{"formula": "NiPtP₄", "sg": "Pna2₁", "xc": "DFT-r2SCAN", "theoretical E_gap [eV]": 0.53}
{"formula": "BiInF₈", "sg": "C2/c", "xc": "HSE06+D3", "theoretical E_gap [eV]": 5.10}
{"formula": "K₄FeSb₃S₈", "sg": "P1̄", "xc": "r²SCAN+rVV10", "theoretical E_gap [eV]": 1.24}
{"formula": "Al₂Ge₃O₉", "sg": "P321", "xc": "DFT-HSE06", "theoretical E_gap [eV]": 5.73}
{"formula": "Mg₃ZnSe₄", "sg": "P4̄3m", "xc": "DFT-HSE06", "theoretical E_gap [eV]": 3.25}
{"formula": "La₇Ti₈Sb₈O₄₅(TeO₃)", "sg": "P1", "xc": "DFT-HSE06", "theoretical E_gap [eV]": 1.33}
{"formula": "BeIn₂S₄", "sg": "Pc", "xc": "DFT-HSE06", "theoretical E_gap [eV]": 2.88}
{"formula": "CaMn(BO₃)₂", "sg": "R3̄", "xc": "DFT-HSE06", "theoretical E_gap [eV]": 3.92}